Calculations on an O atom (bonded to 4 Zn; 3.99 Å from the defect) at interstitial H (charge +1; as a hydroxyl; nearest metals Zn at 2.5 Å, Zn at 2.5 Å, Ga at 2.7 Å, Zn at 2.9 Å and Zn at 3.3 Å) in amorphous ternary oxide containing gallium and zinc in a mole ratio of 1 to 5 with LAK on r²SCAN geometries (remark: such values missed their lab check; a learned potential made the glass; the sign means little, as η is near 1) yield a C_Q (e²qQ/h) of ¹⁷O of 1.25 MHz. With LAK with a full core hole on r²SCAN geometries, we obtain for an O atom (neighbours Ga at 1.86 Å (which has 5 O), Ga at 1.87 Å (4 O), Ga at 1.90 Å (5 O); 3.82 Å from the defect) at an O vacancy (charge 0; the missing O was bonded to 3 Ga; nearest metals Ga at 1.5 Å, Ga at 1.8 Å, Ga at 2.1 Å, Ga at 3.2 Å and Ga at 3.5 Å) in amorphous ternary oxide containing indium and gallium in a mole ratio of 1 to 5 (smeared by 1 eV, energy axis anchored to the peak position measured for ZnO) (remark: such values missed their lab check; a learned potential made the glass) a leading-edge position of the O K-edge XAS at σ<sub>abs</sub> = 0.25 Mb of 532.93 eV, a center of gravity of the O K-edge absorption from 528 to 548 eV of 538.82 eV, an oxygen K-edge absorption peak energy (1st of 4 peaks) of 534.8 eV, an energy of the 2nd of 4 peaks in the O K-edge XANES of 536.2 eV, an O K-edge absorption peak energy (3rd of 4 peaks) of 537.6 eV and an O K-edge NEXAFS peak position (4th of 4) of 540.1 eV.